compound, space group, case, theory, remark, substitution energy [eV]
double perovskite Sr2AlTaO6, Fm-3m, "substitutional Mn on the Al site, 1 of 4 replaced", DFT (PBEsol), doubtful: the cell isn't fully relaxed, 4.2
tetragonal CdSiP2, I-42d, "substitutional Te on the Si site, 1 of 10 replaced", SCAN+rVV10, doubtful: it includes the strain energy of another functional's geometry, 3.4
RuAl2, I4/mmm, "Co substituting for Al, 1 in 32", DFT (PBEsol), -, 1.7
orthorhombic TiMo2TaSe8, Pmm2, "substitutional Bi on the Mo site (site 2 of 2), 1 of 8 replaced", r2SCAN+rVV10, -, 2.9
La2Ti2SiO9, C2/m, "Ca substituting for La (19-fold site), 1 in 4", DFT (r2SCAN), doubtful: it includes the strain energy of another functional's geometry, 4.2
hexagonal Zr5Ge3N, P63/mcm, "substitutional C on the N site, 1 of 4 replaced", r2SCAN+SOC, doubtful: it includes the strain energy of another functional's geometry, 1.9
monoclinic ScInGaN3, C2/m, "substitutional Al on the Ga site (site 1 of 2), 1 of 4 replaced", PET-MAD-S 1.6 (machine-learned potential), -, -2.2
Tl2Sn2S3, C2/c, "In substituting for Sn, 1 in 8", optB86b-vdW, doubtful: it includes the strain energy of another functional's geometry, 0.7
tetragonal NbPd9Al2, P4/mmm, "substitutional Au on the Pd site (site 2 of 4), 1 of 36 replaced", DFT (r2SCAN), -, 0.1
hexagonal CaFe2Ni3, P6/mmm, "substitutional Hf on the Ca site, 1 of 6 replaced", BEEF-vdW, doubtful: it includes the strain energy of another functional's geometry, -0.1
rhombohedral Mg2Cd3S5, R3m, "substitutional Ag on the Mg site (site 1 of 2), 1 of 8 replaced", DFT (r2SCAN), -, 4.1
Hf2Nb2In, I4/mmm, "Sn substituting for In, 1 in 5", MS-PBEl, doubtful: it includes the strain energy of another functional's geometry, -0.4
orthorhombic Mg4STe3, Pmn21, "substitutional Sb on the S site, 1 of 4 replaced", SevenNet-l3i5 (machine-learned potential), -, 2.4
palmierite-type Ba3Nb2O8, -, "substitutional Hf on the Ba site (4-fold site), 1 of 6 replaced", DFT (r2SCAN), doubtful, 4.7
tetragonal MgScZr2C, P4/mmm, "substitutional N on the C site, 1 of 6 replaced", hybrid DFT (HSE06), -, -2.0
orthorhombic Zn3Ga2Ge3N8, Cmm2, "substitutional In on the Ge site (site 2 of 2), 1 of 6 replaced", r2SCAN+SOC, -, 1.3
Sr2ScPd7P3, I-4m2, "Ba substituting for Sr, 1 in 4", PET-OMat-S (machine-learned potential), -, 0.5
In2Ga2S3Te3, -, "substitutional Se on the S site (site 1 of 3) in a sheet, 1 of 6 replaced", DFT (PBEsol), -, 0.1
monoclinic CdAt3, C2, "substitutional Br on the At site (site 1 of 4), 1 of 24 replaced", DFT (r2SCAN), -, -0.4
monoclinic Ti3Nb3Ge4, C2, "substitutional Si on the Ge site (site 1 of 3), 1 of 12 replaced", r2SCAN+SOC, doubtful: it includes the strain energy of another functional's geometry, -0.3
orthorhombic Zn2AlNO2, Cmc21, "substitutional Ga on the Zn site, 1 of 12 replaced", SOGGA, doubtful: it includes the strain energy of another functional's geometry, 0.4
Pt2BiSe3, R-3m, "Pb substituting for Bi, 1 in 4", SevenNet-l3i5 (machine-learned potential), doubtful: it includes the strain energy of another functional's geometry, -0.4
tetragonal Ca6TaO8, I4/mmm, "substitutional P on the O site (6-fold site), 1 of 16 replaced", DFT-LDA, doubtful: it includes the strain energy of another functional's geometry, 6.2
cubic PtCu3, Pm-3m, "substitutional Re on the Pt site, 1 of 8 replaced", r2SCAN+SOC, doubtful: it includes the strain energy of another functional's geometry, 2.8